First-principles data

Q: What does PBEsol give for Pb2GeSe2Te (P3m1) (remark: without LO-TO splitting)?
A: The highest phonon wavenumber at q = 0 (without LO–TO splitting) is 162 cm⁻¹.